DFT results

compound  space group  system  method  remark  result  expt.
ZnMgO2  R-3m  applied [0001]–[11-20] shear of +3.6%  RS-DDH  -  calculated E_g 5.12 eV  Mg0.5Zn0.5O (alloy): band gap = 4.5 eV (film)
AuAg2Na3F6  C2/m  -1.6% (001) biaxial strain  r2SCAN  -  static dielectric constant κ 5.4  -
Ti2GaO  R3m  -  PBEsol  -  elastic Debye temperature θ_D 512.4 K  -
ThSeF2  Pmmn  -  LDA  -  reciprocal of the direction-averaged inverse hole effective mass 0.486 m₀  -
MoMg3O6  R3  -  AFQMC  -  cohesive energy 5.368 eV per atom  -
NiAl5  C2/m  -  HSE06  -  lowest Γ-point phonon frequency excluding acoustic modes (imaginary reported as negative) 83.25 cm⁻¹  -
AlInO3  R3m  at p = 12 GPa  PBEsol  -  lowest Γ-point phonon frequency excluding acoustic modes (imaginary reported as negative) 188.5 cm⁻¹; mean κ_lat (T = 300 K) 41.52 W/m-K; in-plane (⊥ c) lattice thermal conductivity at room temperature 43.89 W/m-K; κ_L along the c axis at room temperature 36.78 W/m-K; κ_l,avg (300 K, no isotope scattering) 41.62 W/m-K  -
HfCaGeO5  C2/c  -  PBEsol  -  average electron effective mass 0.43 m₀  -
Au2RbCs3HCl  Pm  -  r2SCAN  -  E_f -0.75 eV per atom  -
Sn2PbBa3O9  P-3m1  -  r2SCAN  -  lattice parameter a 5.914 Å; cell length c 7.248 Å; density 7.569 g/cm³; mean nearest-neighbor separation 2.245 Å  -
GaNb2Ti  P4/mmm  -  PBEsol  without LO-TO splitting  ω_max(Γ) 287 cm⁻¹  -
Pt5AuIn2  I4/mmm  -  r²SCAN+SOC  -  E_f -0.37 eV per atom  -
Ga4N2PSb  Cm  -  SevenNet-l3i5 (machine-learned potential)  -  E_f -0.03 eV per atom  -
Li3SeO4F  P-43m  -  WC  -  volume per atom 11.3 Å3/atom  -
PdK2S2  Cmc21  -  r²SCAN-L  doubtful  reciprocal of the direction-averaged inverse hole effective mass 1.803 m₀  -
Cu4K4SeS3  Imm2  -1.2% (010) biaxial strain  HSE06  without LO-TO splitting  ω_max(Γ) 319 cm⁻¹  -